Compound & Case & Method & Remark & Mean reaction energy (from zero up to this coverage) [eV] \\
\hline
H-passivated Ge(110), one H per top Ge, with 1.5 nm⁻² O added by adsorption & reaction H2O(g) → O(surface) + H2(g), lateral cell area of 1.36 nm² & HSE06//r2SCAN+rVV10 & r2SCAN+rVV10 missed its lab check on metals & 0.07 \\